Calculated properties

Q: What does r2SCAN+rVV10 give for Ca5Sb3 (P63/mcm)?
A: The electrons outside the atoms per formula unit is 0.24.

Q: What does r2SCAN give for Y20Ge12C (P2/m)?
A: The electrons outside the atoms per formula unit is 0.65.

Q: What does r2SCAN give for LaMg6Cu6 (Immm)?
A: The electrons outside the atoms per formula unit is 0.12.

Task: estimate the r2SCAN result for Y5Pd2Te (I4/mcm).
Answer: electrons outside the atoms per formula unit 0.21